[Stillinger-Weber (force field)] Zn3SeTe2 (P3m1), (11-20) surface, 8.5 Å film: surface energy γ = 0.75 J/m2
[SevenNet-0 (machine-learned potential)] ZrTiSi4 (Pm, monoclinic): cell volume per atom = 15.7 Å^3/atom
[PET-OMat-S (machine-learned potential)] perovskite BaZrS3 (Pnma): cell volume per atom = 25.4 Å^3/atom
[r²SCAN] BaSc4Si3 (P4/mmm), neutral Sc vacancy, 32-atom cell: density of states N(E) averaged over approximately E_F ± 0.4 eV = 0.683 states/eV per atom
[GGA-PBEsol] GaAl7N8 (Cmmm), Cd substituting for Al (site 1 of 4), 1 in 14: substitution energy E_sub = 6.65 eV
[PET-OMat-S (machine-learned potential)] In3Al5P8 (Cm), Hg substituting for Al (site 4 of 5), 1 in 10: substitution energy E_sub = 2.13 eV
[GGA-PBE] In2GaScAl2N6 (Cm, monoclinic): E_form = -0.74 eV atom⁻¹
[GGA-PBE] LiCuO (C2/m, monoclinic): unit-cell parameter a = 6.019 Å, lattice parameter b = 5.993 Å, unit cell dimension c = 8.472 Å
[GGA-PBEsol] FeGeNi4O8 (F-43m) (remark: not the ground state): density of states N(E) averaged over approximately E_F ± 0.4 eV = 0.580 states/eV per atom, spin polarisation near the Fermi level = 11.52 %, maximum spin magnetic moment on a single atom = 3.739 μB
[DFT-LDA] wurtzite zinc oxide, (10-10) slab, 8.4 Å thick film: electron affinity (EA) = 5.19 eV [measured: electron affinity = 4.6 eV (single crystal, (10-10) face, sputtered and annealed, extrapolated to time zero after annealing, ARUPS)]
[GGA-PBE] SnSi5 (P3m1): cell volume per atom = 22.8 Å^3/atom
[PBE+D3(BJ)] 4H-tin disulfide, ultrathin sheet, 4-layer slab: theoretical E_g^dir = 1.533 eV [measured: bulk SnS2 (CdI2 type (C6), P-3m1): smallest direct gap = 2.88 eV (direct transition, optical absorption)]